Simulation summary

| crystal | space group | case | method | remark | E_surf [J m-2] |
|---|---|---|---|---|---|
| Ni₅AlGe | P4/mmm | (001) slab | r²SCAN | - | 2.01 |
| Mg₂₃Cd₇AuGaO₃₂ | Cm | (001) slab | r²SCAN | may be polar | 1.55 |
| Zn2P2S6 | C2/m | (001) surface | r²SCAN | - | 0.03 |
| dolomite-type CaSn(BO₃)₂ | - | (101̄4) slab | r2SCAN+rVV10 | - | 1.11 |
| RhBiSb | P21/c | (010) surface | r²SCAN | - | 0.90 |
| Au₂InBi₂ | P6₃/mmc | (101̄3) slab | r2SCAN+rVV10 | - | 0.60 |
| Mg2SiO4 | Fd-3m | (211) surface | r²SCAN | - | 1.75 |
| KLi₂VTe₄ | I4̄2m | (301) slab | r2SCAN+rVV10 | perhaps lowered by a distortion | 0.28 |
| Li5RhPd4In6 | F-43m | (100) surface | r2SCAN+rVV10 | - | 1.16 |
| LaBiMgTiO₆ | R3 | (112̄0) slab | r²SCAN | - | 1.25 |
| LiSr4SiS4 | Pban | (001) surface | r²SCAN | - | 0.32 |
| BaPdPtTlIn | P4/nmm | (112) slab | r²SCAN | - | 0.69 |
| CaMgNi₄ | F4̄3m | (111) slab | r²SCAN | - | 1.51 |
| Bi3GeVMoO12 | P1 | (011) surface | r²SCAN | - | 0.52 |
| Ti₂Al₃ | C2/m | (001) slab | GGA-PBEsol | - | 1.34 |
| Fe₂Co₃Ga | P3̄m1 | (112̄0) slab | r²SCAN | - | 2.43 |